* rhombohedral HfZrCN [R3m, No. 160], (11-20) slab, film 4.9 angstroms in thickness: r2SCAN (remark: doubtful: it includes the strain energy of another functional's geometry) surface energy 3.46 J m-2
* tetragonal Al3PAs2 [I-4m2, No. 119], (100) slab, film 6.0 angstroms in thickness: r2SCAN surface energy 0.97 J m-2